DFT results

Task: estimate the r2SCAN result for NiPd₅As₄ in C2/m.
Answer: electrons per atom (filled shells, As 4p) 3.4 and band centre from the Fermi level (filled shells, As 4p) -4.25 eV

Q: What does r2SCAN give for V3W3Si2 in R32?
A: The electrons per atom (filled shells, V 3d) is 4.0, the band centre from the Fermi level (filled shells, V 3d) is -2.04 eV, the electrons per atom (filled shells, W 5d) is 5.1, the band centre from the Fermi level (filled shells, W 5d) is -2.86 eV, the electrons per atom (filled shells, Si 3p) is 3.0 and the band centre from the Fermi level (filled shells, Si 3p) is -4.26 eV.